DFT results

formula & symmetry & functional & volume [Å³/atom] \\
\hline
Ge$_2$As$_3$P & Cm & HSE06 hybrid DFT & 25.6 \\
TlPaO$_3$ & Pm-3m & HSEsol & 16.3 \\
LaCr$_3$O$_6$ & Cmcm & r2SCAN+U & 12.7 \\
NiGeSe & P213 & r2SCAN meta-GGA & 16.3 \\
Hf$_3$O & P-31m & DFT (PBEsol) & 16.8 \\
BeGaBO$_4$ & I-4 & HSE06 hybrid DFT & 8.7 \\
CuMg$_2$Se$_6$ & P2$_1$/c & r2SCAN+rVV10 & 21.7 \\
Pt$_6$AsTe$_3$ & R3m & r2SCAN meta-GGA & 20.6 \\